Simulation summary

scalar-relativistic PBE0 run on isolated neutral Cu–Ta atom pair, energies in the center-of-mass system, collision at zero impact parameter, lowest state found (remark: not checked against measurements; lacks spin-orbit coupling, which matters here) finished: turning-point distance for a collision energy of 1 eV = 1.861 Å, turning-point distance for a collision energy of 3 eV = 1.746 Å, turning-point distance for a collision energy of 10 eV = 1.544 Å, turning-point distance for a collision energy of 30 eV = 1.319 Å, turning-point distance for a collision energy of 100 eV = 1.072 Å
scalar-relativistic MP2 run on isolated neutral Ni–Pt atom pair, energies in the center-of-mass system, collision at zero impact parameter, lowest state found (remark: not checked against measurements; lacks spin-orbit coupling, which matters here; less sure, as one determinant describes the pair poorly) finished: turning-point distance for a collision energy of 1 eV = 1.783 Å, turning-point distance for a collision energy of 3 eV = 1.698 Å
scalar-relativistic MP2 run on isolated neutral He–Pt atom pair, energies in the center-of-mass system, collision at zero impact parameter, lowest state found (remark: not checked against measurements; lacks spin-orbit coupling, which matters here) finished: turning-point distance for a collision energy of 1 eV = 1.401 Å, turning-point distance for a collision energy of 3 eV = 1.256 Å, turning-point distance for a collision energy of 10 eV = 1.069 Å, turning-point distance for a collision energy of 30 eV = 0.877 Å, turning-point distance for a collision energy of 100 eV = 0.658 Å
scalar-relativistic MP2 run on isolated neutral Sn–Te atom pair, energies in the center-of-mass system, collision at zero impact parameter, lowest state found (remark: not checked against measurements) finished: turning-point distance for a collision energy of 1 eV = 1.961 Å, turning-point distance for a collision energy of 3 eV = 1.896 Å, turning-point distance for a collision energy of 10 eV = 1.744 Å, turning-point distance for a collision energy of 30 eV = 1.528 Å, turning-point distance for a collision energy of 100 eV = 1.248 Å, turning-point distance for a collision energy of 300 eV = 1.001 Å
scalar-relativistic ωB97M-V run on an isolated pair of neutral S atoms, lowest electronic state found, head-on collision, by centre-of-mass energy (remark: not checked against measurements) finished: turning-point distance for a collision energy of 1 eV = 1.480 Å, turning-point distance for a collision energy of 3 eV = 1.435 Å, turning-point distance for a collision energy of 10 eV = 1.326 Å, turning-point distance for a collision energy of 30 eV = 1.164 Å, turning-point distance for a collision energy of 100 eV = 0.919 Å, turning-point distance for a collision energy of 300 eV = 0.651 Å
scalar-relativistic LDA run on isolated neutral Br–W atom pair, energies in the center-of-mass system, collision at zero impact parameter, lowest state found (remark: not checked against measurements) finished: turning-point distance for a collision energy of 300 eV = 0.916 Å, turning-point distance for a collision energy of 1000 eV = 0.678 Å, turning-point distance for a collision energy of 3000 eV = 0.502 Å
scalar-relativistic MP2 run on isolated neutral Lu–Pt atom pair, energies in the center-of-mass system, collision at zero impact parameter, lowest state found (remark: not checked against measurements) finished: turning-point distance for a collision energy of 300 eV = 0.983 Å
scalar-relativistic CCSD(T) run on isolated neutral K–Te atom pair, energies in the center-of-mass system, collision at zero impact parameter, lowest state found (remark: not checked against measurements) finished: turning-point distance for a collision energy of 1000 eV = 0.604 Å, turning-point distance for a collision energy of 3000 eV = 0.4094 Å